When Cd3SnSe4 (No. 121) (+2% strain applied along the [100] axis) is calculated with DFT (PBEsol), the volume is 30.3 Å³ per atom.
We ran rev-vdW-DF2 on ScBi2O4Br (No. 123) and found that its calculated band gap is 1.52 eV.
When CdSiP2 (No. 122) is calculated with PET-OMAD-S (machine-learned potential), the volume is 20.9 Å³ per atom.
When ThOsH6 (R-3m) (at 2 GPa) is calculated with PBEsol0, the volume is 8.2 Å³ per atom.
We ran r2SCAN meta-GGA on CaMg2H6 (No. 123) (+2.4% (110) biaxial strain, out-of-plane dimension fixed) (remark: without LO-TO splitting) and found that its highest zone-center phonon frequency is 1624 cm⁻¹.
When Ti3RuAl2N2 (No. 156) is calculated with DFT-LDA, the density of states within about 0.2 eV of the Fermi level is 0.671 states/eV per atom.
We ran MACE-MPA-0 (machine-learned potential) on Mo2TiSi3 (No. 38) (-0.75% strain applied along the [010] axis) and found that its volume is 14.1 Å³ per atom.
We ran HSE06+D3(BJ) on BeZnI3Br (P1) and found that its calculated smallest direct gap is 4.540 eV.
When Ge3HfO8 (No. 10) is calculated with r2SCAN meta-GGA, the elastic Debye temperature is 665.7 K.
We ran DFT-LDA on RhCu (No. 123) and found that its volume is 12.3 Å³ per atom.
When CaSr3S4 (P4/mmm) is calculated with SevenNet-l3i5 (machine-learned potential) (remark: without LO-TO splitting), the highest zone-center phonon frequency is 267 cm⁻¹.
When Li2MgGeSe3S (No. 1) is calculated with HSE06 hybrid DFT, the energy of mixing from Li2MgGeS4 and Li2MgGeSe4 in the I-4 structure is 2.810 meV/atom.
As measured, unstrained Cu2O (cuprite, Pn-3m) has a density of 6.1 g/cm³ (specific gravity). We ran r2SCAN meta-GGA on Cu2O (No. 224) (-1.5% strain applied along the [110] axis) and found that its density is 6.215 g/cm³, its mean distance to the nearest neighbour is 1.838 Å, its shortest distance from Cu to its first shell of neighbours is 1.837 Å, its longest distance from Cu to its first shell of neighbours is 1.839 Å and its mean transverse strain is 0.702 %.
We ran r²SCAN+SOC on LaRh2Si2C (No. 139) (using the LaRh2Si2N cell parameters) and found that its density of states within about 0.2 eV of the Fermi level is 0.402 states/eV per atom.
We ran AM05 on V2Ga (No. 139) and found that its calculated band gap is 0.00 eV.
We ran HSE06 hybrid DFT on HgV2O6 (No. 12) and found that its lowest optical phonon at the zone centre (negative if imaginary) is 64.04 cm⁻¹.